DFT results

formula & space group & case & theory & remark & result & experiment \\
\hline
Mg2Si & Fm-3m & Zr substituting for Mg, 6.25% Zr & r²SCAN+D3(BJ) & doubtful: the moment doesn't fit the electron count, so bands are partly filled on this k-mesh & M_tot per cell 1.617 μ_B; maximum spin magnetic moment on a single atom 0.519 μ_B & - \\
Al6 Cu2 Ni1 Pt1 & P3m1 & In_Al (site 6 of 6), substitution level 1/24 & DFT-HSE06 & - & substitution energy E_sub 0.7 eV & - \\
Fe1 Ni3 & P4/mmm & - & DFT-r2SCAN & - & net magnetic moment μ 1.2 Bohr magnetons per atom & Fe0.25Ni0.75 (Pm-3m): saturation moment per atom 1.22 μB (single crystal, 300 K, atomically ordered, volume magnetization) \\
K2 Nb1 O6 Ti1 & P4mm & - & DFT-HSE06 & - & mean density of states in a window of roughly ±0.4 eV centred on E_F 0.214 states/eV per atom; spin polarisation near the Fermi level -57.84 %; maximum spin magnetic moment on a single atom 0.477 μ_B & - \\
ScBi2InO6 & R3 & Cd substituting for Sc, 14.3% Cd & DFT-PBEsol & doubtful: the moment doesn't fit the electron count, so bands are partly filled on this k-mesh & theoretical largest gap near E_F 2.889 eV; theoretical energy separation between the highest filled and lowest empty states 0.000 eV & - \\
Ag2 Cd1 Se4 Sn1 & Pm & Zn_Cd, substitution level 1/4 & DFT-PBEsol & - & substitution energy E_sub -0.3 eV & - \\
S8 Ta1 V4 & C2/m & - & DFT-r2SCAN & - & volume per atom 18 Å³ per atom & - \\
Mg4AlGa3S10 & Cm & - & TM & doubtful: it includes the strain energy of another functional's geometry & enthalpy of formation -1.2 eV/atom & - \\
Ga3 Pt1 Sr1 & Cmcm & (100) facet, 6.3 Å thick layer & MACE-MPA-0 (machine-learned potential) & - & surface formation energy 0.9 J/m^2 & - \\
Co2 Fe13 Ni1 & P4/mmm & Mn_Co (site 1 of 2), substitution level 1/4 & PBEsol+DMFT & - & largest screened d-shell local moment in the paramagnetic phase 2.747 μ_B; largest equal-time local magnetic moment of any d shell 3.174 μ_B & - \\
Pd4 Sc2 Y1 Zn1 & R-3m & Li_Zn, substitution level 1/4 & r²SCAN+rVV10 & - & substitution energy E_sub 0.3 eV & - \\
orthorhombic AGS & - & (010) facet, 4.0 Å thick layer & DFT-PBEsol & - & ionization potential (IP) 6.2 eV & - \\
Co2Al5 & P63/mmc & Zn substituting for Co (6-fold site), 1 in 8 & AM05 & doubtful: it includes the strain energy of another functional's geometry & substitution energy E_sub 2.6 eV & - \\
keithconnite (Pd20Te7) & - & Mn_Pd (site 3 of 4), substitution level 1/20 & SevenNet-l3i5 (machine-learned potential) & - & substitution energy E_sub 0.2 eV & - \\
Fe2 Ni1 Pt1 & R-3m & (11-20) facet, 7.8 Å thick layer & DFT-PBEsol & - & net magnetic moment μ 1.7 Bohr magnetons per atom & - \\
InGa4P2Sb3 & R3m & neutral Ga vacancy (site 1 of 4), 30-atom cell & DFT-PBEsol & - & average outward movement of the atoms coordinating the defect site -0.407 Å; maximum host-atom displacement 0.414 Å & - \\
Fe1 Ge1 Hf1 & I4/mmm & (100) facet, 5.6 Å thick layer & DFT-r2SCAN & - & mean density of states in a window of roughly ±0.2 eV centred on E_F 0.559 states/eV per atom; spin polarisation near the Fermi level -19.62 %; maximum spin magnetic moment on a single atom 2.508 μ_B & - \\
Ag4 Zn3 & P6/mmm & Au_Ag (14-fold site), 25% Au-doped & DFT-r2SCAN & doubtful: the cells may differ in a second way, such as a distortion that only some of them made, so their differences needn't come from the stated change & mean density of states in a window of roughly ±0.4 eV centred on E_F 0.297 states/eV per atom & - \\
Mg5 Pd4 Sn1 & P4/mmm & (110) facet, 8.8 Å thick layer & DFT-PBEsol & - & mean density of states in a window of roughly ±0.2 eV centred on E_F 0.386 states/eV per atom & - \\
Ag1 Pd1 Sr2 & Fm-3m & (110) facet, 7.9 Å thick layer & DFT-PBEsol & - & surface formation energy 0.6 J/m^2 & - \\
NiAl & P-3m1 & - & DFT-PBEsol & - & cell length a 2.672 Å; unit-cell edge length c 12.37 Å & - \\
Mn1 Nb4 Ta3 & P4/mmm & (110) facet, 6.8 Å thick layer & DFT-r2SCAN & - & avg. NN distance r_NN 2.772 Å; slab thickness d between the centres of the outermost atoms 4.685 Å; shortest interatomic distance 2.678 Å & - \\
Al1 As1 In5 P5 & Cm & neutral Al_In (site 5 of 5), 36-site supercell, all Δμ = 0 relative to the elemental phases & DFT-r2SCAN & - & E_f -0.6 eV & - \\
Ge1 Si2 & Fmmm & neutral V_Ge (next to 2 Ge and 2 Si), 60-atom cell, Si-rich growth conditions & DFT-PBEsol & - & E_f 2.9 eV & - \\